Crystal & Space group & Case & Functional & Median free path (heat carriers) [nm] & Median speed (heat carriers) [km/s] & Median lifetime (heat carriers) [ps] \\
\hline
CuAl2Cr3S8 & R3m & at 300 K & r2SCAN & 200 & 3.6 & 55 \\